Crystal	Method	Remark	Energy of mixing from Ni and Pt in the Fm-3m structure [meV/atom]
L12 NiPt₃	SevenNet-0 (machine-learned potential)	not the ground state	-61.17